Calculated properties

HSE06 on r2SCAN geometries predicts that V on an interstitial site at the Frank sessile partial dislocation of interstitial type in Si (silicon) in Fd-3m (Burgers vector 1/3⟨111⟩, line along ⟨110⟩, fault plane (111), core structure: 5/7 ring, with every atom fourfold, one defect per 15.4 Å of line) (remark: the same calculation in r2SCAN missed its lab check) has a binding energy to the dislocation (positive = attractive) at a Fermi level 0.19 eV above the VBM of 0.29 eV and a binding energy to the dislocation (positive = attractive) at a Fermi level 0.8 eV above the VBM of 0.72 eV.